DFT results

Q: What does DFT-r2SCAN give for interstitial Cu at the Ga core of the Frank partial of vacancy type in gallium(III) arsenide (space group No. 216) (Burgers vector 1/3⟨111⟩, line along ⟨110⟩, fault plane (111), lowest core structure found, one defect per 16.0 Å of line)?
A: The distance from Cu to its nearest atom (in the bulk, charge +1) is 2.50 Å and the Löwdin charge of Cu (in the bulk, charge +1) is 0.84 e.

Task: estimate the HSE06 ΔSCF result for a Ga atom (bonded to 3 N at 1.86 to 1.87 Å; 2.4 Å from the defect's centre; 6.0 Å into the GaN from the interface at the Ga face (0001) of GaN) at an N vacancy (charge +3; 6.2 Å into the GaN from the interface at the N face (000-1) of GaN) in a stack of pseudomorphic Al0.25Ga0.75N/GaN(0001) (remark: atoms' shifts narrowly missed their lab check; one small model of the interface; the alloy is an ordered stand-in).
Answer: core-level Ga 2p binding-energy shift (relative to the mean line inside the GaN without the defect) 1.95 eV